mBJ predicts that HgNa2S2 (I4/mmm, No. 139) has a mean electron effective mass of 0.55 m_e.

PBE+D3(BJ) gives hexagonal Li3P (P63/mmc, No. 194) a mean electron effective mass of 0.28 m_e.

PBEsol gives K2NiF4-type SnBa2O4 (at 3 GPa) a mean electron effective mass of 0.39 m_e.

PBEsol predicts that BAlP2 (P-4m2, No. 115) has a mean electron effective mass of 0.44 m_e.

WC gives zinc-blende ZnS a mean electron effective mass of 0.17 m_e. Experimentally, ZnS (F-43m) has an electron mass of 0.34 m_e (zincblende, average mass at zone centre).

revTPSS predicts that β-SiC (biaxial ε∥ = -2.4%, (001) plane) has a mean electron effective mass of 0.28 m_e. In the lab, unstrained SiC (zincblende, F-43m) shows an electron mass of 0.31 m_e.

PBE+D3(BJ) gives wurtzite ZnO (P63mc, No. 186) (+3.6% biaxial strain in (0001), no Poisson relaxation) a mean electron effective mass of 0.15 m_e. When unstrained ZnO (hexagonal (C6v), P63mc) is measured, the electron mass is 0.28 m_e (single crystal).

PBEsol predicts that ordered Mg0.75Zn0.25O (Pm-3m, No. 221) (biaxial ε∥ = -1%, (001) plane) has a mean electron effective mass of 0.28 m_e.

r2SCAN gives CaCN2 (R-3m, No. 166) (at 8 GPa) a mean electron effective mass of 0.74 m_e.

PBE predicts that cubic BAs (biaxial ε∥ = +3%, (001) plane) has a mean electron effective mass of 0.31 m_e.

WC predicts that cubic CdF2 (at 2.5 GPa) has a mean electron effective mass of 0.37 m_e. Experimentally, CdF2 (Fm-3m) at ambient pressure has an electron mass of 0.4 m_e.

GFN1-xTB (tight binding) predicts that c-BN (at 4 GPa) has a mean electron effective mass of 0.93 m_e.